Simulation summary

At the B2GP-PLYP-D3(BJ)//ωB97X-D3(BJ) level, the gas-phase dissociation GaMe2(Me-amd) → GaMe(Me-amd) + CH3 (Me-amd: N,N'-dimethylacetamidinato) (remark: not checked against measurements) shows a bond dissociation energy at 0 K of 3.28 eV. According to DFT-r2SCAN, an In atom (bonded to 6 O; 3.50 Å from the defect) at an O vacancy (charge 0; the missing O was bonded to 1 In, 2 Ga and 1 Zn; nearest metals Ga at 1.5 Å, Zn at 1.7 Å, Ga at 2.4 Å, In at 2.5 Å and In at 3.5 Å) in a-InGaZnO₄ cooled at a rate of 270 × 10¹² K/s (remark: not checked against measurements; a learned potential made the glass; with the core hole its sign may differ) has an initial-state In 1s core-level binding energy shift relative to the In average in the defect-free film of 0.18 eV and an In 1s binding energy shift in the initial-state approximation, relative to the same atom without the defect of -0.02 eV. At the r²SCAN+rVV10//rev-vdW-DF2 level, the bond scission of adsorbed CH₃C(CH₃)OH that gives CH₃C(CH₂)OH* and H* on ruthenium (0001) (remark: not checked against measurements) shows a reaction energy with each species adsorbed separately of -0.63 eV. At the PBEsol on r²SCAN+rVV10 geometries level, an unsupported 5-cation-layer HfO₂ (111) slab cleaved from the monoclinic P21/c phase (with 4 adsorbed H₂O per face in a 49 Å² surface unit cell) (remark: the same calculation in r2SCAN+rVV10 missed its lab check) shows a specific surface energy (mean of both faces, relative to the crystal and free H2O at 0 K) of -0.24 J m⁻² and an integral adsorption energy per H₂O, starting from the uncovered film (negative for exothermic uptake) of -1.243 eV. According to r²SCAN + Boltzmann transport with a constant mean free path, LuRh₃C [Pm-3m] (structure optimized with r2SCAN) (remark: this method missed its lab check; the mean Hall coefficient's sign depends on the scattering that is assumed; the bands' parts of the mean Hall coefficient nearly cancel, so unequal scattering could change even its sign) has a normal Hall coefficient at 295 K (low field, negative for n-type conduction) of -15.5 ×10⁻¹⁰ m³/C. According to DFT-r2SCAN, an In atom (bonded to 5 O; 2.17 Å from the defect) at an O vacancy (charge +2; the missing O was bonded to 4 In; nearest metals In at 2.1 Å, In at 2.2 Å, In at 2.3 Å, In at 2.7 Å and In at 3.5 Å) in amorphous-phase In₂O₃ (remark: such values missed their lab check, which had only other elements; a learned potential made the glass; the structure isn't a minimum in HSE06; includes a lasting rearrangement of the glass) has a ¹¹⁵In quadrupolar coupling constant C_Q of -152 MHz and a η_Q of 0.49. At the r²SCAN+rVV10 on rescaled rev-vdW-DF2 geometries level, the S_Al defect in the topmost plane of the Al-terminated (100) surface of RuAl (remark: the same calculation in rev-vdW-DF2 missed its lab check on pure metals) shows a substitution energy of S for Al (S referenced to gas-phase H₂S minus H₂, Al to solid Al) of 0.10 eV and an energy of the impurity at this site relative to the same kind of site 5.8 Å deep (negative means more stable here) of -1.42 eV. At the rev-vdW-DF2 level, substitutional defect Ru_Hf in an unsupported 1T-HfS₂ sheet one monolayer thick (remark: such values missed their lab check) shows a (2-/-) defect level above the top of the valence band of 1.00 eV, a (2-/-) defect level below the bottom of the conduction band of 0.22 eV and a charge-state transition energy E(-1/-2) on the absolute vacuum scale of -5.52 eV.